First-principles data

Task: estimate the ωB97M-V//PBE0-D3(BJ) result for the gas-phase reaction GaBr3(PH3) → GaBr3 + PH3 (remark: this method missed its lab check).
Answer: bond dissociation enthalpy at 298 K 58.0 kJ/mol, Gibbs energy of reaction at 298 K and 1 bar 17 kJ/mol, Gibbs energy of reaction at 500 K and 1 bar -13 kJ/mol and Gibbs energy of reaction at 700 K and 1 bar -42 kJ/mol

Task: estimate the CCSD(T)//PBE0-D3(BJ) result for the gas-phase reaction CuCp(PF3) → CuCp + PF3.
Answer: bond dissociation enthalpy at 298 K 195.1 kJ/mol